Calculated properties

| Crystal | Symmetry | Theory | Remark | Result |
|---|---|---|---|---|
| CrGeTe3 | R-3 | r²SCAN+rVV10 | - | mean phonon frequency (Cr) 199 cm-1; mean phonon frequency (Ge) 191 cm-1; mean phonon frequency (Te) 106 cm-1 |
| BeAs2 | C2/c | r²SCAN + spin-orbit coupling | The undoped crystal's own electrons and holes change the coefficient by 10 μV/K or more up to 10¹⁸ per cm³ at 600 K and up to 10¹⁹ at 900 K, and the second set's often at heavier doping and lower temperature too. Those values hang on the gap, and on giving electrons and holes the same relaxation time. r2SCAN usually makes a gap too narrow. HSE06 gives these bands a gap of 0.92 eV | undoped Seebeck coefficient with scattering by density of states (300 K) 813 μV/K; undoped Seebeck coefficient with scattering by density of states (600 K) 374 μV/K; undoped Seebeck coefficient with scattering by density of states (900 K) 232 μV/K |